- VMoO5 (vanadyl molybdate) (#85): GGA-PBEsol frontier d-band width 1.27 eV, dominant hopping parameter t for the frontier d bands 0.147 eV, dimensionality of the strong-hopping network 2, variation in orbital energy among the frontier d orbitals 0.00 eV